DFT results

## a-InGaZnO4 (cooling rate 270 K/ps), Zn atom (bonded to 4 O; to 5 O without the defect; 2.23 Å from the defect) at an O vacancy holding one H (charge +1; as H on metal; the missing O was bonded to 2 In, 1 Ga and 1 Zn; nearest metals Ga at 1.8 Å, Zn at 2.2 Å, In at 2.6 Å, In at 2.8 Å and Ga at 3.3 Å)
LAK on r2SCAN geometries results
remark: such values missed their lab check; a learned potential made the glass
nuclear quadrupole coupling constant C_Q of ⁶⁷Zn: 25.4 MHz